Simulation summary

According to PET-OMat-S (machine-learned potential), Nb2NiPtSi4 (P-4m2, No. 115) has a volume of 14.8 Å³ per atom.
According to MACE-MPA-0 (machine-learned potential), Ga5N2P3 (Imm2, No. 44) has a volume of 16.8 Å³ per atom.
According to GGA-PBEsol, As3B8P5 (Cm, No. 8) has a volume of 12.3 Å³ per atom.
According to r²SCAN, Ag3KO6Rb2 (P2/m, No. 10) has a volume of 16.8 Å³ per atom.
At the GGA-PBEsol level, MoRuGe2 (P21) shows a volume of 14.6 Å³ per atom.
According to GFN1-xTB (tight binding), zinc-blende AlP (F-43m) has a volume of 21.5 Å³ per atom.
At the MACE-MPA-0 (machine-learned potential) level, Bi2EuMg (Fmmm, No. 69) shows a volume of 31.2 Å³ per atom.
According to PET-OMat-S (machine-learned potential), BaNiSn2 (R-3m, No. 166) has a volume of 27.6 Å³ per atom.
According to GGA-PBEsol, FeTi3 (C2/m, No. 12) has a volume of 14.3 Å³ per atom.
According to PET-OMAD-S (machine-learned potential), CaNa3S4Y (P-43m, No. 215) has a volume of 26.7 Å³ per atom.
According to MACE-MPA-0 (machine-learned potential), Al2Ge2O8Sr (P-3, No. 147) has a volume of 15.1 Å³ per atom.
At the PET-MAD-S 1.6 (machine-learned potential) level, Cu4ScInAl2Se8 (Amm2) shows a volume of 22.9 Å³ per atom.
According to EAM (force field), CoCuPt (P4mm, No. 99) has a volume of 12.3 Å³ per atom.
At the r²SCAN level, Al5CuMn4 (P4/mmm, No. 123) shows a volume of 13.3 Å³ per atom.
According to r²SCAN, Cu4La3O2P4 (I4/mmm, No. 139) has a volume of 16.9 Å³ per atom.
According to GGA-PBEsol, AsKLi2 (Pmmn, No. 59) has a volume of 23.0 Å³ per atom.